Computed values

Calculations on Co2N (Pbcn) with HSEsol yield a near-Fermi-level density of states (DOS, window half-width ≈ 0.4 eV) of 0.446 states/eV per atom.